Calculated properties

Within RPBE//rev-vdW-DF2, adsorbed CNH₂ on Ru(101̄1) (remark: the same calculation in rev-vdW-DF2 missed its lab check) is found to have a formation energy referenced to gas-phase CH₄, NH₃ and H₂ of 1.09 eV.
Within r²SCAN+rVV10//rev-vdW-DF2, chain-C6 adsorbed on Rh(111) (chain-C6: a chain of bare carbon atoms) (remark: the same calculation in rev-vdW-DF2 missed its lab check; the slab's lower magnetic state isn't used) is found to have a ΔE_form (ref. CH₄(g) and H₂(g)) of 10.85 eV.
interstitial F in amorphous In-Ga-Zn oxide (In:Ga:Zn = 1:4:1) (at a site where it rests at charge -1 as a fluoride ion, with F bonded to Ga at 2.06 Å, In at 2.14 Å, Fermi level at the conduction band minimum, against ½F2) was studied in HSE06 (relaxed in HSE06) (remark: a learned potential made the glass; not checked against measurements; one site in one model), where its defect formation energy, q = -1 equals -3.34 eV.
Within rev-vdW-DF2, SiFN(CH₃)₂ adsorbate on the silicon-terminated (111) face of TiSi₂ in the C54 structure (remark: this method missed its lab check) is found to have a formation energy w.r.t. CH₄(g), NH₃(g), SiH₄(g), HF(g) and H₂(g) of -0.40 eV.
CH3NHCH adsorbed on Si-terminated CoSi2(111) was studied in rev-vdW-DF2 (remark: this method missed its lab check), where its formation energy referenced to gas-phase CH₄, NH₃ and H₂ equals 1.86 eV.
Within DD-PBE0, interstitial oxygen in amorphous indium gallium zinc oxide (In:Ga:Zn = 5:1:6) (at a site where it rests at charge 0 as a peroxide ion, with O bonded to In at 2.24 Å, In at 2.31 Å, Zn at 2.42 Å, and O bonded to In at 2.20 Å, In at 2.31 Å, In at 2.35 Å, Fermi level at the conduction band minimum, against ½O2) (remark: a learned potential made the glass; not checked against measurements, and a related check on crystals missed; a single hole may be bound too weakly; one site in one model) is found to have a defect formation energy, q = -1 of -0.09 eV.
Within RPBE//rev-vdW-DF2, CH₃NH* on Si-terminated t-WSi₂(112) (remark: the same calculation in rev-vdW-DF2 missed its lab check) is found to have a formation energy referenced to gas-phase CH₄, NH₃ and H₂ of 0.35 eV.
CH₂CH₂OH on the (110) surface of molybdenum precovered with 2.7 CH₂CHCH₂ species per nm² (simulation cell of 1.12 nm² in the surface plane) was studied in rev-vdW-DF2 (remark: this method missed its lab check on clean surfaces), where its formation energy referenced to gas-phase CH₄, H₂O and H₂ equals 1.34 eV and its ΔΔE_ads vs. clean surface (positive = weaker binding) equals 0.45 eV.
cyclo[C(C)CHCHCHCH]* on Ni-terminated δ-Ni₂Si(100) (b < a < c setting) was studied in RPBE//rev-vdW-DF2 (remark: the same calculation in rev-vdW-DF2 missed its lab check), where its ΔE_form (ref. CH₄(g) and H₂(g)) equals 8.87 eV.
CH₃C(C)O on Al-terminated RuAl(100) was studied in r²SCAN+rVV10//rev-vdW-DF2 (remark: the same calculation in rev-vdW-DF2 missed its lab check), where its formation energy referenced to gas-phase CH₄, H₂O and H₂ equals 2.82 eV.
Ti(NH)I adsorbed on the N/Ti-terminated TiN(100) surface was studied in rev-vdW-DF2 (remark: this method missed its lab check), where its energy of formation from Ti(s), HI(g), NH₃(g) and H₂(g) equals -2.45 eV.
Within optB88-vdW//rev-vdW-DF2, Al(dmap)I adsorbed on Al-terminated θ-CuAl2(001) (dmap: 1-dimethylamino-2-propoxide) (remark: the same calculation in rev-vdW-DF2 missed its lab check) is found to have a formation energy (against Al(s), CH4(g), H2O(g), NH3(g), HI(g) and H2(g)) of -0.04 eV.
NH₂(ads) on Ir(111) with an initial EtCp coverage of 1.9 per nm² (simulation cell of 1.61 nm² in the surface plane) was studied in rev-vdW-DF2 (remark: this method missed its lab check on clean surfaces), where its ΔE_form (ref. NH₃(g) and H₂(g)) equals -0.19 eV.
Within r2SCAN, a single N₂ molecule in an interstitial position in amorphous 2:1 In-Zn oxide (at a site beside a void where it rests at charge 0 as an N2 molecule, with N bonded to Zn at 2.14 Å, and N bonded to Zn at 2.24 Å, Fermi level at the conduction band minimum, against N2 gas) (remark: a learned potential made the glass; not checked against measurements; without dispersion; one site in one model) is found to have a defect formation energy, q = 0 of 1.31 eV.
substitutional N at the O site in amorphous InGaZnO₄ quenched at 270 K/ps (EF = E_CBM, chemical potentials from ½N₂ and ½O₂, O site with bonds of 1.84 Å to Ga, 2.05 and 2.18 Å to Zn and 2.14 Å to In before substitution) was studied in HSE06 (remark: a learned potential made the glass; not checked against measurements, and a related check on crystals missed; a single hole may be bound too weakly; one site in one model), where its defect formation energy, q = 0 equals 4.93 eV.
Within RPBE//rev-vdW-DF2, acac adsorbed on Ni(111) (acac: acetylacetonate) (remark: the same calculation in rev-vdW-DF2 missed its lab check) is found to have a formation energy referenced to gas-phase CH₄, H₂O and H₂ of 6.91 eV.
Cp adsorbed on Si-terminated MnP-type RhSi(011) (axes b < a < c) was studied in rev-vdW-DF2 (remark: this method missed its lab check), where its ΔE_form (ref. CH₄(g) and H₂(g)) equals 5.00 eV.
Ta((CH3)3CN)(NH) adsorbed on N-terminated ε-TaN(10-11) was studied in optB88-vdW//rev-vdW-DF2 (remark: the same calculation in rev-vdW-DF2 missed its lab check), where its energy of formation from Ta(s), CH₄(g), NH₃(g) and H₂(g) equals -0.25 eV.
Within HSE06, N on O's site in amorphous In2O3 (at an O site originally bonded to In at 2.06 Å, In at 2.08 Å, In at 2.19 Å, In at 2.24 Å, Fermi level at the conduction band minimum, against ½N2 and ½O2) (remark: a learned potential made the glass; not checked against measurements, and a related check on crystals missed; a single hole may be bound too weakly; one site in one model) is found to have a defect formation energy, q = 0 of 5.17 eV.
H interstitial near the amorphous Al₂O₃/amorphous SiO₂ interface (d = 0.3 Å from interface 2 into a-SiO₂, bonding: 1 O (q = +1), 1 Al (q = -1), EF = VBM of a-Al₂O₃, reference: molecular H₂) was studied in HSE06 (remark: one site in one model; a lower state of another sort isn't counted; the H stays a proton, with its electrons on the stack's own atoms; not checked against measurements), where its formation energy (q = 0) equals 2.32 eV.
Within HSE06, the N_O defect in a-In-Zn-O (In/Zn = 1/3) (O site, pre-defect bonds 1.92/2.15 Å to Zn and 2.17/2.43 Å to In, EF = EC, vs. ½N₂ and ½O₂) (remark: a learned potential made the glass; not checked against measurements, and a related check on crystals missed; one site in one model) is found to have a defect formation energy, q = +1 of 5.43 eV.
CH3CHCHC adsorbed on Ni/Si-terminated NiSi(010) (axes b < a < c) was studied in r²SCAN+rVV10//rev-vdW-DF2 (remark: the same calculation in rev-vdW-DF2 missed its lab check), where its ΔE_form (ref. CH₄(g) and H₂(g)) equals 3.21 eV.
Within r²SCAN+rVV10//rev-vdW-DF2, Al(CH₃CH(CH₂)CH₃)2 adsorbed on Al/Rh-terminated RhAl(110) (remark: the same calculation in rev-vdW-DF2 missed its lab check) is found to have a formation energy referenced to solid Al and gas-phase CH₄ and H₂ of 3.56 eV.
Within optB88-vdW//rev-vdW-DF2, CHNH adsorbed on the Al/Ir-terminated IrAl(110) surface (remark: the same calculation in rev-vdW-DF2 missed its lab check) is found to have a formation energy referenced to gas-phase CH₄, NH₃ and H₂ of 1.10 eV.
Within DD-PBE0, nitrogen substituting for oxygen in amorphous indium gallium zinc oxide (In:Ga:Zn = 3:1:1) (O site, pre-defect bonds 2.00/2.06 Å to Zn and 2.12/2.21 Å to In, EF = EC, vs. ½N₂ and ½O₂) (remark: a learned potential made the glass; not checked against measurements, and a related check on crystals missed; a single hole may be bound too weakly; one site in one model) is found to have a defect formation energy, q = 0 of 4.85 eV.
nitrogen substituting for oxygen in amorphous indium gallium zinc oxide (In:Ga:Zn = 1:1:2) (EF = EC, relative to ½N₂ and ½O₂, O site bonded in the pristine host to Zn at 1.96, 1.97 and 2.12 Å and In at 2.17 Å) was studied in r2SCAN (remark: a learned potential made the glass; not checked against measurements, and a related check on crystals missed; one site in one model), where its defect formation energy, q = -1 equals 3.99 eV.
Within r2SCAN, H interstitial near the amorphous ZrO₂/amorphous SiO₂ interface (d = 1.3 Å from interface 1 into a-SiO₂, bonding: 1 O (q = +1), 1 Si (q = -1), EF = VBM of a-ZrO₂, reference: molecular H₂) (remark: one site in one model; not checked against measurements) is found to have a formation energy (q = +1) of -2.53 eV.
Within r2SCAN, an O monovacancy close to the am-Al₂O₃/beta-Ga₂O₃(2̄01) heterointerface (5.4 Å into the amorphous Al2O3 from interface 2, at a site bonded to 3 Al, Fermi level at the VBM of β-Ga2O3, against O2 molecules) (remark: one site in one model; not converged with the cell's size; a lower structure may be missing; not checked against measurements) is found to have a formation energy (q = +2) of -0.45 eV.
interstitial fluorine in amorphous indium gallium zinc oxide (In:Ga:Zn = 5:1:3) (fluoride site in the -1 state, F–cation distances 2.14 Å (In) and 2.21 Å (Zn), EF at the CB edge, ref. ½F₂) was studied in HISS (remark: a learned potential made the glass; not checked against measurements; one site in one model), where its defect formation energy, q = -1 equals -3.39 eV.
Pt(CH₂CHCH) adsorbate on PtSi(011) with Si termination, indexed with axes b < a < c was studied in r²SCAN+rVV10//rev-vdW-DF2 (remark: the same calculation in rev-vdW-DF2 missed its lab check), where its formation energy referenced to solid Pt and gas-phase CH₄ and H₂ equals 2.52 eV.
Within r²SCAN+rVV10//rev-vdW-DF2, SiH₃SiH on Si-terminated Mo₃Si(110) (remark: the same calculation in rev-vdW-DF2 missed its lab check; an adsorbate has partly split) is found to have a ΔE_form (ref. SiH₄(g) and H₂(g)) of -1.81 eV.
Within RPBE//rev-vdW-DF2, CH3C(CH3)OH adsorbed on Cu(111) (remark: the same calculation in rev-vdW-DF2 missed its lab check) is found to have a formation energy referenced to gas-phase CH₄, H₂O and H₂ of 4.19 eV.